DFT results

With GGA-PBEsol, we obtain for Ge_Se⁰ in ThGeSe (#139) (vs. pure elements, 30 atoms/cell) a formation energy of 2.91 eV.
Calculations on H_i⁰ in nevskite (BiSe) (Bi-rich environment, 36 atoms per supercell) with PET-MAD-S 1.6 (machine-learned potential) (remark: doubtful: it includes the strain energy of another functional's geometry) yield a formation energy of 1.19 eV.
Calculations on a neutral C vacancy in In4CN3 (Pm-3m) (32-atom cell, from the pure elements) with GGA-PBEsol yield a formation energy of -2.93 eV.
Calculations on V_Ag⁰ in BaAgBi (#194) (vs. pure elements, 24 atoms/cell) with GGA-PBEsol yield a formation energy of 0.48 eV.
Calculations on H_i⁰ in ordered Cs0.5K0.5Ag2Cl2I0.5Br0.5 (#6) (vs. pure elements, 24 atoms/cell) with GGA-PBEsol yield a formation energy of 1.01 eV.
With MACE-MPA-0 (machine-learned potential), we obtain for a neutral Si vacancy (site 4 of 5) in Si5Ge4Sn (Imm2) (50-atom cell, from the pure elements) a formation energy of 0.78 eV.
Calculations on C_i⁰ in 1T'-MoTe2 (vs. pure elements, 24 atoms/cell) with r²SCAN+D3(BJ) yield a formation energy of 2.30 eV.
With PET-OMat-S (machine-learned potential), we obtain for V_In⁰ (site 1 of 4) in In4GaAlAs6 (#1) (vs. pure elements, 36 atoms/cell) a formation energy of 2.95 eV.
With LCBOP (force field), we obtain for V_C⁰ (site 1 of 2) in graphite (C) (#194) ((0001) biaxial strain ε = +3%, 48-atom cell, relative to the pure elements) (remark: doubtful: it includes the strain energy of another functional's geometry) a formation energy of 7.11 eV.
With LDA, we obtain for V_Se⁰ (site 1 of 4) in TaMoSe4 (#8) (vs. pure elements, 36 atoms/cell) (remark: doubtful: it includes the strain energy of another functional's geometry) a formation energy of 3.07 eV.
Calculations on a neutral K vacancy in KCdSb (P4/nmm) (24-atom cell, from the pure elements) with LDA (remark: doubtful: it includes the strain energy of another functional's geometry) yield a formation energy of 2.09 eV.
With GGA-PBEsol, we obtain for a neutral N vacancy (site 3 of 4) in Ta5NbN6 (Pmm2) (24-atom cell, from the pure elements) a formation energy of 5.06 eV.
With GGA-PBEsol, we obtain for a neutral W vacancy in a sheet of WS2 (36-atom cell, S-rich) (remark: doubtful: it includes the strain energy of another functional's geometry) a formation energy of 4.23 eV.
Calculations on H_i⁰ in Ag2CuAl3 (#156) (vs. pure elements, 24 atoms/cell) with GGA-PBEsol (remark: doubtful: it includes the strain energy of another functional's geometry) yield a formation energy of 0.56 eV.
Calculations on V_S⁰ (site 3 of 4) in ordered In0.25Ga0.75S (#156) (vs. pure elements, 32 atoms/cell) with PBE+D3(BJ) yield a formation energy of 3.23 eV.
Calculations on H_i⁰ in ordered Si0.125Ge0.875 (#215) (Ge-rich environment, 64 atoms per supercell) with GGA-PBE (remark: doubtful) yield a formation energy of 1.09 eV.
With r²SCAN+rVV10, we obtain for V_Si⁰ in ordered Sn0.25Si0.25Ge0.5 (#115) (vs. pure elements, 32 atoms/cell) (remark: doubtful) a formation energy of 2.65 eV.
Calculations on V_Ru⁰ in RuAl (#123) (biaxially strained by -2.4% in the (001) plane, supercell of 32 atoms, aluminum-rich) with GGA-PBE (remark: doubtful: it includes the strain energy of another functional's geometry) yield a formation energy of 0.22 eV.
With PET-OMat-S (machine-learned potential), we obtain for a neutral Sn interstitial in CaZrIn3Sn3 (P4mm) (32-atom cell, from the pure elements) (remark: doubtful) a formation energy of 1.72 eV.
Calculations on a neutral As vacancy in Li6SbAs (R-3m) (32-atom cell, from the pure elements) with LDA yield a formation energy of 3.89 eV.
Calculations on V_Ge⁰ in ordered TiSi0.5Ge0.5 (#12) (vs. pure elements, 32 atoms/cell) with PET-OMAD-S (machine-learned potential) yield a formation energy of 2.13 eV.
Calculations on As_Ga⁰ in In2GaAs3 (#119) (vs. pure elements, 30 atoms/cell) with MACE-MPA-0 (machine-learned potential) yield a formation energy of 1.50 eV.
With MACE-MPA-0 (machine-learned potential), we obtain for In_Cu⁰ in CuInSnO4 (#74) (vs. pure elements, 28 atoms/cell) a formation energy of -1.57 eV.
Calculations on V_Mo⁰ in TiNbMo2 (#12) (vs. pure elements, 32 atoms/cell) with PET-OMat-S (machine-learned potential) yield a formation energy of 3.04 eV.
With r²SCAN, we obtain for Si_Ni⁰ in RuNi2Si6 (#71) (vs. pure elements, 36 atoms/cell) (remark: doubtful: it includes the strain energy of another functional's geometry) a formation energy of 2.69 eV.
Calculations on H_i⁰ in InCl (#63) (In-rich environment, 24 atoms per supercell) with PET-OMat-S (machine-learned potential) yield a formation energy of 1.43 eV.
Calculations on a neutral Ti-on-W antisite in WTiO4 (P-421m) (24-atom cell, from the pure elements) with optB88-vdW (remark: doubtful: it includes the strain energy of another functional's geometry) yield a formation energy of -3.89 eV.
Calculations on Cu_i⁰ in Ga6As5Sb (#1) (vs. pure elements, 24 atoms/cell) with GGA-PBEsol (remark: doubtful) yield a formation energy of 1.58 eV.
Calculations on V_Te⁰ (site 1 of 2) in ordered MoS0.75Se0.75Te0.5 (#6) (vs. pure elements, 24 atoms/cell) with LDA (remark: doubtful: it includes the strain energy of another functional's geometry) yield a formation energy of 2.29 eV.
Calculations on O_i⁰ in ZnPb (#221) (Pb-rich environment, 32 atoms per supercell) with r²SCAN (remark: doubtful: it includes the strain energy of another functional's geometry) yield a formation energy of -2.63 eV.
Calculations on S_Sn⁰ in HfSnTe3S (#6) (vs. pure elements, 24 atoms/cell) with r²SCAN+D3(BJ) yield a formation energy of 1.35 eV.
With GGA-PBEsol, we obtain for a neutral N vacancy (site 2 of 3) in W4MoN5 (P-6m2) (40-atom cell, from the pure elements) a formation energy of 0.34 eV.